HSE06 gives a 2D form of Ge2Si10H3 (with Cl for the outermost H) an E_vac − E_CBM of 5.0 eV.
AK13 predicts that Ge_C in tetragonal Al2CS (space group #115) (1 in 8) has a calculated E_gap (HOMO-LUMO) of 0.602 eV.